Crystal & Space group & Functional & Result \\
\hline
Pt$_{2}$Ge$_{3}$ & Pnma & DFT (r2SCAN) & density 11.46 g/cm³; energy above competing phases -26 meV/atom; cohesive energy 5.00 eV/atom; states at Fermi level 0.22 per eV per atom \\
CuGaSi$_{2}$O$_{6}$ & C2/c & the study of doping limits (r2SCAN, against HSE06's band edges) & p-type doping limit above the valence-band top 0.09 eV; n-type doping limit below the conduction-band bottom 2.70 eV \\